First-principles data

| Crystal | Space group | System | Functional | Remark | Result |
|---|---|---|---|---|---|
| Nb2Mn3Al | P63/mmc | (10-10) surface, 4.2 Å film | r2SCAN | doubtful: it includes the strain energy of another functional's geometry | γ_surf 2.74 J/m² |
| K₂TaBr₄I₂ | I4/mmm, #139 | - | TM | - | ΔH_f -1.33 eV per atom |
| Hf₂PtS₃Se₃ | - | neutral S vacancy (V_S) (site 1 of 3) in a sheet, 27 atoms/cell | HSE06 | - | calculated maximum gap around the Fermi energy 0.770 eV; calculated energy gap between occupied and unoccupied states 0.770 eV |
| Sr₂IrPt₃Ga₄ | P4̄m2, #115 | neutral Ga-on-Pt antisite defect (Ga_Pt) (4-fold site), 30-atom supercell, elemental reference states | BLYP | doubtful: it includes the strain energy of another functional's geometry | formation energy E_f 1.77 eV |